First-principles data

compound	space group	case	theory	density of states within about 0.2 eV of the Fermi energy [states/eV per atom]
B2 La2 Ni1 Pd1 Rh4	I4/mmm, No. 139	+1.5% uniaxial strain parallel to [001]	rev-vdW-DF2	0.188